Simulation summary

* manganese iron boride (MnFeB) (No. 63): r²SCAN elastic constant (C44) 133 GPa, elastic constant (C55) 171 GPa, elastic constant (C66) 126 GPa